Within r2SCAN+U, BeFeCl5 [C2/c] is found to have a transport spin polarization for the optimal current direction of 0.0 %, a max. AM spin splitting of 0.00 eV, a mean altermagnetic band splitting of 0.000 eV and an energy of the lowest non-altermagnetic order relative to the lowest altermagnetic order of -1.0 meV per magnetic atom.